Computed values

RbCdScTe3 [R-3m] by HSE06 -> calculated minimum direct energy gap 2.15 eV
GaThN [Cmcm] by r²SCAN -> V/N 21 A^3/atom
cubic CsClO4 [F-43m] by r²SCAN -> net spin moment 0.0 μB per atom
Cs2LiVO4 [Cmc21] by G0W0@r²SCAN (with r²SCAN's spin-orbit coupling added) -> calculated lowest direct energy gap at the G0W0 level including spin–orbit interaction 6.84 eV, calculated energy difference between the lowest direct and fundamental quasiparticle gaps (G₀W₀ including spin–orbit coupling) 0.08 eV
Hg4ZrCl5 [Cmmm] by r²SCAN+D4 -> V/N 30 A^3/atom
Mg2ZnTeO6 [P1] by a calculation of effective masses (r²SCAN on PBE0's structure, without spin-orbit coupling) -> ⟨mh*⟩ 4.29 m_e, minimum eigenvalue of the hole effective-mass tensor 2.56 m_e, mh* along the heaviest direction 6.88 m_e, DOS effective mass md* for holes 8.22 m_e, energy separation to the next band at the valence band maximum 0.22 eV, smallest separation ΔE_min to the next band for near-edge hole states 0.06 eV
PtCuBe2 [Fm-3m] by anisotropic Eliashberg theory in r²SCAN -> r2SCAN superconducting critical temperature from the anisotropic Eliashberg equations 1.4 K
Li3Pt2Bi2 [R3m] by r²SCAN+rVV10 -> crystal density 10.59 g/cm3, energy above the convex hull of competing phases 18 meV atom⁻¹, cohesive energy of the solid 3.69 eV per atom, DOS at the Fermi level 0.37 per eV per atom